According to r²SCAN, an O atom (bonded to 1 In, 1 Ga and 1 Zn; to 1 Ga and 2 Zn without the defect; 3.00 Å from the defect) at an O vacancy holding one H (charge +1; as H on metal; the missing O was bonded to 1 Ga and 2 Zn; nearest metals Zn at 1.9 Å, Zn at 2.1 Å, Ga at 2.1 Å, Zn at 2.8 Å and In at 3.3 Å) in amorphous InGaZnO4 (remark: such values missed their lab check; a learned potential made the glass; includes a lasting rearrangement of the glass) has a quadrupole coupling C_Q of ¹⁷O of -3.59 MHz and a field-gradient asymmetry η of 0.86.